DFT results

## TmNiGa4 [Cmcm]
r²SCAN results
stiffness matrix element C44: 46.9 GPa
stiffness matrix element C55: 71.6 GPa
stiffness matrix element C66: 50.3 GPa

## Ba4Ga3Si [Pmm2, no. 25]
r²SCAN results
stiffness matrix element C11: 58.8 GPa
stiffness matrix element C12: 15.3 GPa
stiffness matrix element C13: 11.6 GPa
stiffness matrix element C22: 52.2 GPa
stiffness matrix element C23: 20.2 GPa
stiffness matrix element C33: 29.5 GPa